Computed values

| formula | space group | method | result |
|---|---|---|---|
| PdTiHf | I4mm, tetragonal | r2SCAN meta-GGA | states at the Fermi level per eV per atom of its element (Hf 5d) 0.52; states at the Fermi level per eV per atom of its element (Ti 3d) 0.72; states at the Fermi level per eV per atom of its element (Pd 4d) 0.20 |
| TaYN2 | Pnma, orthorhombic | r2SCAN meta-GGA | states at the Fermi level per eV per atom of its element (Y 4d) 0.059; states at the Fermi level per eV per atom of its element (Ta 5d) 0.23; states at the Fermi level per eV per atom of its element (N 2p) 0.042 |
| Ti6GeTe2 | P-62m, hexagonal | r2SCAN meta-GGA | states at the Fermi level per eV per atom of its element (Ti 3d) 0.97; states at the Fermi level per eV per atom of its element (Ge 4s) 0.002; states at the Fermi level per eV per atom of its element (Ge 4p) 0.056; states at the Fermi level per eV per atom of its element (Te 5s) 0.004; states at the Fermi level per eV per atom of its element (Te 5p) 0.049 |
| YAu5 | F-43m | r2SCAN meta-GGA | states at the Fermi level per eV per atom of its element (Y 4d) 1.05; states at the Fermi level per eV per atom of its element (Au 5d) 0.12 |
| GaPtLaSi | Cmcm, orthorhombic | r2SCAN meta-GGA | states at the Fermi level per eV per atom of its element (La 5d) 0.59; states at the Fermi level per eV per atom of its element (La 4f) 0.080; states at the Fermi level per eV per atom of its element (Pt 5d) 0.17; states at the Fermi level per eV per atom of its element (Ga 4s) 0.029; states at the Fermi level per eV per atom of its element (Ga 4p) 0.40; states at the Fermi level per eV per atom of its element (Si 3p) 0.24 |
| Ti4PdZn3 | Pmma | r2SCAN meta-GGA | states at the Fermi level per eV per atom of its element (Ti 3d) 0.98; states at the Fermi level per eV per atom of its element (Pd 4d) 0.28; states at the Fermi level per eV per atom of its element (Zn 3d) 0.017 |
| Al8Ir4V3 | Pm-3m, cubic | r2SCAN meta-GGA | states at the Fermi level per eV per atom of its element (V 3d) 1.29; states at the Fermi level per eV per atom of its element (Ir 5d) 0.45; states at the Fermi level per eV per atom of its element (Al 3p) 0.20 |
| IrSrGe | P63/mmc, hexagonal | r2SCAN meta-GGA | states at the Fermi level per eV per atom of its element (Sr 4d) 0.35; states at the Fermi level per eV per atom of its element (Ir 5d) 0.60; states at the Fermi level per eV per atom of its element (Ge 4s) 0.043; states at the Fermi level per eV per atom of its element (Ge 4p) 0.56 |
| lacunar spinel V4GaSe8 | F-43m, cubic | r2SCAN meta-GGA | states at the Fermi level per eV per atom of its element (Ga 4s) 0.002; states at the Fermi level per eV per atom of its element (Ga 4p) 0.006; states at the Fermi level per eV per atom of its element (V 3d) 0.16; states at the Fermi level per eV per atom of its element (Se 4p) 0.014 |
| Al4Ac3Si6 | P-3m1, trigonal | r2SCAN meta-GGA | states at the Fermi level per eV per atom of its element (Ac 6d) 0.50; states at the Fermi level per eV per atom of its element (Ac 5f) 0.11; states at the Fermi level per eV per atom of its element (Al 3p) 0.13; states at the Fermi level per eV per atom of its element (Si 3p) 0.15 |
| Y7Ca | Fm-3m, cubic | r2SCAN meta-GGA | states at the Fermi level per eV per atom of its element (Ca 3d) 0.39; states at the Fermi level per eV per atom of its element (Y 4d) 0.93 |
| TiHfN | C2/m, monoclinic | r2SCAN meta-GGA | states at the Fermi level per eV per atom of its element (Hf 5d) 0.83; states at the Fermi level per eV per atom of its element (Ti 3d) 1.15; states at the Fermi level per eV per atom of its element (N 2p) 0.092 |
| Cu2CeLaGe2 | P-3m1, trigonal | r2SCAN meta-GGA | states at the Fermi level per eV per atom of its element (Ge 4p) 0.094 |
| BaAu11Ge | C2/m | r2SCAN meta-GGA | states at the Fermi level per eV per atom of its element (Ba 5d) 0.34; states at the Fermi level per eV per atom of its element (Au 5d) 0.072; states at the Fermi level per eV per atom of its element (Ge 4s) 0.10; states at the Fermi level per eV per atom of its element (Ge 4p) 0.40 |
| rock-salt NdSe | - | r2SCAN+rVV10 | states at the Fermi level per eV per atom of its element (Nd 5d) 0.81; states at the Fermi level per eV per atom of its element (Se 4p) 0.086 |
| In4Pd2Tb5 | Pbam, orthorhombic | r2SCAN meta-GGA | states at the Fermi level per eV per atom of its element (Tb 5d) 0.78; states at the Fermi level per eV per atom of its element (Pd 4d) 0.11; states at the Fermi level per eV per atom of its element (In 5s) 0.028; states at the Fermi level per eV per atom of its element (In 5p) 0.36 |
| NiCoSc2 | P4/mmm, tetragonal | r2SCAN meta-GGA | states at the Fermi level per eV per atom of its element (Sc 3d) 0.37; states at the Fermi level per eV per atom of its element (Co 3d) 0.14; states at the Fermi level per eV per atom of its element (Ni 3d) 0.30 |
| CaScPt2Ga | I-4m2 | r2SCAN meta-GGA | states at the Fermi level per eV per atom of its element (Ca 3d) 0.34; states at the Fermi level per eV per atom of its element (Sc 3d) 0.60; states at the Fermi level per eV per atom of its element (Pt 5d) 0.18; states at the Fermi level per eV per atom of its element (Ga 4s) 0.048; states at the Fermi level per eV per atom of its element (Ga 4p) 0.54 |
| Ni15ScGe4 | P4/mmm, tetragonal | r2SCAN meta-GGA | states at the Fermi level per eV per atom of its element (Sc 3d) 0.13; states at the Fermi level per eV per atom of its element (Ni 3d) 0.71; states at the Fermi level per eV per atom of its element (Ge 4s) 0.020; states at the Fermi level per eV per atom of its element (Ge 4p) 0.13 |
| Zn2Au2AgSc | P-3m1, trigonal | r2SCAN meta-GGA | states at the Fermi level per eV per atom of its element (Sc 3d) 0.97; states at the Fermi level per eV per atom of its element (Ag 4d) 0.051; states at the Fermi level per eV per atom of its element (Au 5d) 0.067; states at the Fermi level per eV per atom of its element (Zn 3d) 0.007 |
| Cr4AlZnS8 | F-43m, cubic | r2SCAN meta-GGA | states at the Fermi level per eV per atom of its element (Zn 3d) 0.005; states at the Fermi level per eV per atom of its element (Al 3p) 0.18; states at the Fermi level per eV per atom of its element (Cr 3d) 0.64; states at the Fermi level per eV per atom of its element (S 3p) 0.12 |
| CaPd2Ga5 | Immm | r2SCAN meta-GGA | states at the Fermi level per eV per atom of its element (Ca 3d) 0.20; states at the Fermi level per eV per atom of its element (Pd 4d) 0.16; states at the Fermi level per eV per atom of its element (Ga 4s) 0.046; states at the Fermi level per eV per atom of its element (Ga 4p) 0.24 |
| CuPd2W | P4/mmm, tetragonal | r2SCAN meta-GGA | states at the Fermi level per eV per atom of its element (W 5d) 0.85; states at the Fermi level per eV per atom of its element (Pd 4d) 0.27; states at the Fermi level per eV per atom of its element (Cu 3d) 0.13 |
| IrRhGe2 | P21/m, monoclinic | r2SCAN meta-GGA | states at the Fermi level per eV per atom of its element (Rh 4d) 0.54; states at the Fermi level per eV per atom of its element (Ir 5d) 0.55; states at the Fermi level per eV per atom of its element (Ge 4s) 0.056; states at the Fermi level per eV per atom of its element (Ge 4p) 0.30 |
| Zn3Au4Ba2Ge | P-4m2, tetragonal | r2SCAN meta-GGA | states at the Fermi level per eV per atom of its element (Ba 5d) 0.50; states at the Fermi level per eV per atom of its element (Au 5d) 0.055; states at the Fermi level per eV per atom of its element (Zn 3d) 0.004; states at the Fermi level per eV per atom of its element (Ge 4s) 0.037; states at the Fermi level per eV per atom of its element (Ge 4p) 0.44 |
| Pd8Sn2Bi | C2/m | r2SCAN meta-GGA | states at the Fermi level per eV per atom of its element (Pd 4d) 0.29; states at the Fermi level per eV per atom of its element (Sn 5s) 0.12; states at the Fermi level per eV per atom of its element (Sn 5p) 0.36; states at the Fermi level per eV per atom of its element (Bi 6s) 0.080; states at the Fermi level per eV per atom of its element (Bi 6p) 0.51 |
| Mo3Se2S2 | P1, triclinic | r2SCAN meta-GGA | states at the Fermi level per eV per atom of its element (Mo 4d) 0.73; states at the Fermi level per eV per atom of its element (Se 4p) 0.23; states at the Fermi level per eV per atom of its element (S 3p) 0.24 |
| Pt2PdV | P4/mmm, tetragonal | r2SCAN meta-GGA | states at the Fermi level per eV per atom of its element (V 3d) 1.78; states at the Fermi level per eV per atom of its element (Pd 4d) 0.64; states at the Fermi level per eV per atom of its element (Pt 5d) 0.66 |
| Zn2RbCs3F9 | P-3m1, trigonal | r2SCAN meta-GGA | states at the Fermi level per eV per atom of its element (Zn 3d) 0.60; states at the Fermi level per eV per atom of its element (F 2p) 0.36 |
| Au2Ag3Sr3 | Cmcm, orthorhombic | r2SCAN meta-GGA | states at the Fermi level per eV per atom of its element (Sr 4d) 0.48; states at the Fermi level per eV per atom of its element (Ag 4d) 0.026; states at the Fermi level per eV per atom of its element (Au 5d) 0.043 |
| Hf3C2N | P-3m1 | r2SCAN meta-GGA | states at the Fermi level per eV per atom of its element (Hf 5d) 0.20; states at the Fermi level per eV per atom of its element (C 2p) 0.081; states at the Fermi level per eV per atom of its element (N 2p) 0.077 |
| AgY2 | Cmcm, orthorhombic | r2SCAN meta-GGA | states at the Fermi level per eV per atom of its element (Y 4d) 1.09; states at the Fermi level per eV per atom of its element (Ag 4d) 0.063 |